C16H20N6O8Zn (P-1) / r²SCAN+rVV10 / electrons per atom (filled shells, Zn 3d): 10 / band centre from the valence band top (filled shells, Zn 3d): -4.63 eV / electrons per atom (filled shells, C 2p): 2.5 / band centre from the valence band top (filled shells, C 2p): -5.48 eV / electrons per atom (filled shells, O 2p): 4.9 / band centre from the valence band top (filled shells, O 2p): -4.14 eV